Computed values

Crystal, Symmetry, Case, Method, Workfunction [eV]
cubic HfSn(110) slab, "P213, #198", -, r²SCAN, 4.45
tetragonal Ta3Cu2(001) slab, "I4/mmm, #139", -, r2SCAN+rVV10, 4.82
FeNi2, Immm, (015) surface, r²SCAN, 4.56
Mo2IrB2, Pnnm, (110) surface, r²SCAN, 4.47
FeCo3Al2, P4/mmm, (103) surface, r²SCAN, 4.89
orthorhombic TiW2Re(112) slab, "Immm, #71", -, r²SCAN, 4.76
HfTiAs, I4/mmm, (114) surface, r²SCAN, 3.70
hexagonal ordered Hf0.25Ti0.75(20-21) slab, "P63/mmc, #194", -, r²SCAN, 3.94